Simulation summary

Task: estimate the HSE06 on r2SCAN geometries result for a Ga atom (bonded to 4 O; 2.08 Å from the defect) at an O vacancy (charge +2; the missing O was bonded to 3 Ga; nearest metals Ga at 1.9 Å, Ga at 2.1 Å, Ga at 2.4 Å, Ga at 3.3 Å and Ga at 3.3 Å) in a-InGaZnO (In:Ga:Zn = 1:3:2) (remark: such values missed their lab check; a learned potential made the glass; includes a lasting rearrangement of the glass).
Answer: nuclear quadrupole coupling constant C_Q of ⁷¹Ga 30.6 MHz

Task: estimate the RPBE result for copper (space group #225) (stretched along [211], otherwise unconstrained) (remark: not checked against measurements; in r2SCAN an instability sets in before the peak).
Answer: ε_eng at peak tensile stress 20 %

Task: estimate the PBEsol ΔSCF on r2SCAN+rVV10 geometries result for a surface O atom (bonded to H and Hf, and to Al of the adsorbate; 0.2 Å below the adsorbate-free surface's top heavy atom) beside the adsorbed product of the step O-H* + AlMe3 → O-AlMe2* + CH4 on hydroxylated monoclinic HfO2(-111), with 2.3 terminal OH, 2.3 bridging OH and 2.3 H2O per nm² (coverage 0.76 per nm²) (remark: its lab check passed, but had no case like this; the product may have lower forms).
Answer: O 1s binding energy (referenced to the vacuum level of the adsorbate-free surface, calibrated to one measured line) 536.92 eV and O 1s core-level shift with respect to the substrate line 2.03 eV

Q: What does r2SCAN on r2SCAN+rVV10 geometries give for a C atom (in C4H10Ga; bonded to 2 H, C and Ga; one of 2 alike) of reacted GaEt3 (split into C4H10Ga (on O) and C2H5CuO (with CuO from the slab, with no bond to the surface)) on clean Cu2O(111) surface (surface coverage 0.81 nm⁻²) (remark: another termination may be more stable; the surface is metastable, as it has a lower form; includes a rearrangement of the slab; other products may be lower)?
A: The Bader atomic charge q(C) in the electronic ground state is -0.36 e, the net Bader charge of the core-ionized carbon atom, core-hole charge included is -1.18 e and the increase in the adsorbate's Bader electron population with the core hole (an overestimate of the charge transfer) is 0.15.

Q: What does detailed balance with unit sticking on r2SCAN+rVV10//rev-vdW-DF2 give for CH3NCH2 on Al/Ru-terminated RuAl(110) (remark: the same calculation in rev-vdW-DF2 missed its lab check on binding energies; the slab's lower magnetic state isn't used)?
A: The log10 k_des (s⁻¹) at 200 °C is -4.8, the log10 k_des (s⁻¹) at 300 °C is -0.8 and the log10 k_des (s⁻¹) at 400 °C is 1.9.

Task: estimate the r2SCAN+rVV10 result for acetic acid adsorbed on fluorinated hexagonal La2O3(0001), with 15.0 F per nm² (molecular adsorbate, areal density 0.83 nm⁻²) (remark: one of several forms of this termination; the surface is metastable, as it has a lower form).
Answer: Q_Bader(adsorbate), net 0.03 e and ΔE_vac on adsorption -0.77 eV

Task: estimate the LC-ωPBE result for a threefold-coordinated Si atom with one dangling bond and three O neighbours, near the interface between SiO2 and Si0.5Ge0.5(001) strained to the Si lattice (3.6 Å into the amorphous SiO2 from interface 2, total charge 0, reaction: Si• + NH3 → Si-NH2 + H) (remark: one path at one site in one model; the bonds that change differ from those named; an end point may not be fully relaxed; more than one step, with one saddle converged; not checked against measurements).
Answer: energy of the transition state with respect to the neutral dangling bond plus free NH3 0.30 eV

Task: estimate the ωB97M-V//ωB97X-D3(BJ) result for the gas-phase dissociation Zr(OMe)4(NHMe2) → Zr(OMe)3(NHMe2) + OCH3 (remark: not checked against measurements).
Answer: ΔE_diss(0 K) 4.83 eV

Task: estimate the r2SCAN+rVV10//rev-vdW-DF2 result for the reaction CoCp2* → Co(cyclo[CCHCHCHCH])(Cp)* + H* on Co/Si-terminated CoSi(100) precovered with 2.6 N(CH3)2 per nm² (surface cell area 1.56 nm²) (remark: the same calculation in rev-vdW-DF2 missed its lab check on clean surfaces' barriers; the energy of spin polarization is rev-vdW-DF2's; the slab's lower magnetic state isn't used).
Answer: activation barrier relative to the adsorbed reactant 0.24 eV

Task: estimate the ωB97M-V/SMD//B3LYP-D4 with no outer waters result for the ligand exchange reaction [Ir(H2O)6]³⁺ + CH2N5⁻ → [Ir(CH3N5)(OH)(H2O)4]²⁺ + H2O in water (ligand, in any protonation state: 5-aminotetrazolate) (remark: this method missed its lab check; the method's mean absolute error on like measurements is 9.3 log units).
Answer: decadic logarithm of the complexation constant at 25 °C 21.3 and standard Gibbs free energy of reaction at 25 °C -121.5 kJ/mol

Task: estimate the r2SCAN meta-GGA result for an O atom (bonded to 3 Ga at 1.85 to 1.95 Å) in amorphous gallium zinc oxide with an atomic Ga:Zn ratio of 5:1 (melt-quench model no. 5, without defects) (remark: such values missed their lab check; a learned potential made the glass).
Answer: ¹⁷O C_Q 6.61 MHz and asymmetry parameter η of the electric field gradient tensor 0.23

Task: estimate the harmonic transition-state theory on optB88-vdW//rev-vdW-DF2 result for the step HI* → H* + I* on the Si-terminated TaSi2(10-12) surface with an I precoverage of 6.5 nm⁻² (surface cell area 1.53 nm²) (remark: the same calculation in rev-vdW-DF2 missed its lab check on clean surfaces' barriers; the surface itself rearranges; the barrier may be too high, as the path starts above the reactants' lowest state; the layer rearranges into a higher form than its reference, and a lower one may exist; the search may have missed a lower arrangement of the layer).
Answer: log₁₀(k_−1/s⁻¹), reverse step, per site with θ = 1 for each reacting adsorbate, T = 300 °C 5.7

Task: estimate the rev-vdW-DF2 result for SiH2Cl2* → SiH2Cl* + Cl* on Si-terminated C54-TiSi2(111) with 5.9 I/nm² preadsorbed (surface cell area 1.36 nm²) (remark: this method missed its lab check on clean surfaces' barriers; the surface itself rearranges; the layer has a lower arrangement that the search missed; counts from the reactant's rearranged layer; the saddle is mainly another motion than the bond's breaking).
Answer: reverse E_a relative to isolated adsorbed products 1.14 eV

Task: estimate the LDA on PBEsol geometries result for randomly placed Ge atoms on Al sites in NiAl (space group Pm-3m) (11.8 per 100 lattice sites, or 24% of the Al sites).
Answer: g(E_F), electronic density of states per atom at the Fermi level 0.35 states/(eV atom)

Task: estimate the ωB97X-D3(BJ) result for the transition state of the gas-phase reaction Hf(CH3)2Cp2 + Si(OH)3(Si(OH)3) → Hf(Si(OH)3)(CH3)Cp2 + Si(OH)3(CH3) (singlet path, step 1 of 2; second reactant: a molecular model of an oxygen vacancy, which is an Si-Si bond; surface modeled: silica) (remark: another of the model's groups binds in the highest saddle, which may lie too low).
Answer: absolute frequency of the imaginary mode 134 cm^-1, hafnium–oxygen interatomic distance for the additional bond joining the reactants 2.20 Å, Hf-O Mayer bond order (extra bond between the reactants) 0.41, carbon–silicon interatomic distance for the additional bond joining the reactants 2.35 Å, C-Si Mayer bond order (extra bond between the reactants) 0.45 and overall charge on the first reactant's atoms by Hirshfeld (stockholder) partitioning 0.06 e

Q: What does DFT (PBEsol) give for hafnium monocarbide (space group #225) (stretched along [100], otherwise unconstrained)?
A: The true tensile stress at 1% strain is 4.87 GPa, the true tensile stress at 2.5% strain is 11.3 GPa, the true tensile stress at 5% strain is 19.7 GPa and the true tensile stress at 7.5% strain is 25.8 GPa.

Q: What does r2SCAN+rVV10 give for the band of the O-H stretch of weakly hydrogen-bonded OH bonded to Si (the higher in wavenumber of 2 such; 2 modes per cell) at the reacting site before the step O-SiMe3* + BCl3 → O-BCl2* + SiMe3Cl (earlier: SiMe3(NMe2) binds at O-H and loses NMe2 as HNMe2) on α-cristobalite SiO2(101) surface with 4.9 single silanol groups per nm² (cell area 1.6 nm²) (remark: such values missed their lab check in r2SCAN+rVV10)?
A: The harmonic wavenumber of the lowest mode in the band is 3743 cm^-1 and the harmonic wave number of the uppermost mode in the band is 3760 cm^-1.

Task: estimate the LAK on r2SCAN geometries result for an In atom (bonded to 6 O; 3.85 Å from the defect) at an O vacancy holding two H (charge 0; as two H on metals; the missing O was bonded to 2 In and 1 Ga; nearest metals Ga at 2.0 Å, In at 2.0 Å, In at 2.2 Å, Ga at 3.2 Å and Ga at 3.4 Å) in amorphous In-Ga-Zn oxide (In:Ga:Zn = 3:2:1) (remark: such values missed their lab check, which had only other elements; a learned potential made the glass).
Answer: ¹¹⁵In NMR quadrupolar coupling parameter C_Q -117 MHz

Task: estimate the RPBE result for bismuth solute at the Σ9 (221)[1-10] coincidence-site-lattice symmetric tilt boundary in bcc molybdenum (one impurity atom per 0.89 nm²) (remark: only its sign in r2SCAN was checked against measurements).
Answer: change in ideal work of separation per segregant atom, Rice-Wang thermodynamic model, segregant at its most favourable site on either fracture surface (negative if embrittling) -2.76 eV

Q: What does HSE06 hybrid DFT give for the tetragonal polymorph of HfO2 (P42/nmc) with 12.5% of its cation sites taken by Y and 6.25% by Mo (zero pressure, one Hf26Y4Mo2O64 SQS) (remark: not checked against measurements; the tetragonal cell is distorted, and is tetragonal only on average)?
A: The minimum pseudocubic lattice parameter is 5.092 Å, the intermediate pseudocubic lattice parameter is 5.116 Å and the largest of the three pseudocubic cell lengths is 5.206 Å.

Task: estimate the LAK on r2SCAN geometries result for an O atom (bonded to 1 Ga and 2 Zn; 3.34 Å from the defect) at an O vacancy (charge +2; the missing O was bonded to 1 Ga and 3 Zn; nearest metals Ga at 2.1 Å, Zn at 2.7 Å, Zn at 2.8 Å, Zn at 2.9 Å and Ga at 3.2 Å) in amorphous gallium zinc oxide with an atomic Ga:Zn ratio of 1:1 (remark: such values missed their lab check; a learned potential made the glass; includes a lasting rearrangement of the glass).
Answer: ¹⁷O C_Q 3.97 MHz

Q: What does optB88-vdW//rev-vdW-DF2 give for the reaction N2H4* → 2 NH2* on Ru(0001) precovered with 1.3 hfac per nm² (1.59 nm² cell, hfac: hexafluoroacetylacetonate) (remark: the same calculation in rev-vdW-DF2 missed its lab check on clean surfaces' barriers; the clean surface's cell may differ in width)?
A: The TS energy shift, covered minus clean surface, gas-referenced is -0.52 eV.

Q: What does r2SCAN ΔSCF on r2SCAN+rVV10 geometries give for a C atom (in C4H10In; bonded to 2 H, C and In; one of 2 alike) of the adsorbed product of the step O-H* + InEt3 → O-InEt2* + C2H6 on hydroxylated wurtzite ZnO(0001) with a bridging OH density of 5.6 × 10¹⁴ cm⁻² (surface coverage 0.92 nm⁻²) (remark: not checked against measurements; the slab has an unscreened polarization field; the product may have lower forms)?
A: The core-level C 1s binding-energy shift (relative to C bonded to 2 H, C and In in gaseous InEt3) is -2.02 eV, the initial-state part of the C 1s shift (relative to C bonded to 2 H, C and In in gaseous InEt3) is -1.03 eV and the final-state (screening) part of the C 1s shift (relative to C bonded to 2 H, C and In in gaseous InEt3) is -0.99 eV.

Q: What does RPBE on rescaled r2SCAN geometries give for the bound O–vacancy pair, with the vacancy on the Si site, in nickel disilicide (space group #225) (O coordination: 1 Si + 2 Ni, incl. E_f(V_Si) vs. elemental Si, O source: H2O, H2 released) (remark: not checked against measurements)?
A: The dissolution energy neglecting zero-point vibrations is 1.95 eV and the impurity solution energy after r2SCAN zero-point correction is 1.73 eV.